Ba-Sr-Mg compound BaSrMg₂ (P4/mmm, tetragonal) / DFT (r2SCAN) / field gradient Vzz (Ba): 2.44 ×10²¹ V/m² / field gradient's asymmetry (Ba): 0.00 / quadrupole coupling size (Ba): 13.9 MHz / highest NQR line (Ba): 6.97 MHz / field gradient Vzz (Sr): -0.43 ×10²¹ V/m² / field gradient's asymmetry (Sr): 0.00
Ba (Fm-3m) / DFT (r2SCAN) (remark: elastically unstable) / elastic constant (C11): 6.4 GPa / elastic constant (C12): 8.2 GPa / elastic constant (C44): 8.5 GPa
cobalt titanium nitride (CoTi₆N₄) (Cmcm, orthorhombic) / DFT (r2SCAN) / nearest neighbours (Ti–N): 2.04 Å / nearest neighbours (Co–Ti): 2.38 Å
scandium hafnium niobium carbide (ScHf₂NbC₄) (P2/m, monoclinic) / DFT (r2SCAN) / mean Bader charge (Sc): 1.73 e / mean Bader charge (Hf): 2.04 e / mean Bader charge (Nb): 1.93 e / mean Bader charge (C): -1.94 e